Calculated properties

MeOH adsorbed on bare Re(0001), coverage 0.95 per nm², intact | r²SCAN+rVV10 | shortest O_ads–Re_surf bond distance: 2.29 Å | largest change in C-O bond length on adsorption: 0.022 Å | largest change in O-H bond length on adsorption: 0.007 Å | largest change in C-H bond length on adsorption: -0.006 Å